DFT results

Formula	Space group	Case	Theory	Binding energy of the most easily removed Cs atom [eV]	Decrease in cell volume on removing the least strongly bound Cs atom [Å3]	Change in total magnetic moment of the cell on removing one Cs atom [μ_B]
CsLa2Y2Te5	R-3m	element: Cs	r2SCAN+rVV10	1.56	1.1	0.00